Simulation summary

Q: What does GGA-PBEsol give for Si₄TaZr (F222, #22) ([001] axis strained by +3%, remaining dimensions unchanged)?
A: The average nearest-neighbor distance ⟨dNN⟩ is 2.636 angstrom, the minimum first-shell distance around Zr is 2.690 angstrom and the longest Zr bond length in the first coordination shell is 3.326 angstrom.